DFT results

Task: estimate the r2SCAN result for NiGe in Pnma, #62 (MnP-type cell with c > a > b, [001] shear loading on (010), otherwise stress-free).
Answer: shortest Ni-Ni distance (among the unstrained crystal's neighbours, at the highest stress) 2.68 Å, longest Ni-Ni distance (among the unstrained crystal's neighbours, at the highest stress) 3.08 Å, shortest Ni-Ge distance (among the unstrained crystal's neighbours, at the highest stress) 2.33 Å and longest Ni-Ge distance (among the unstrained crystal's neighbours, at the highest stress) 2.48 Å